Calculated properties

Within r2SCAN, an O atom (bonded to 3 Ga at 1.87 to 1.93 Å) in amorphous InGaZnO4 generated with a cooling rate of 3 K/ps (quenched structure 8, no defects) (remark: such values missed their lab check; a learned potential made the glass) is found to have a quadrupole coupling C_Q of ¹⁷O of 4.74 MHz and a field-gradient asymmetry η of 0.25.